Computed values

Calculations on BaCa4Sb4 (space group Cmce) with HSE06 yield a computed band gap of 0.54 eV.

With HSE06, we obtain for S3O4Cl4 (space group P1) a computed band gap of 3.52 eV.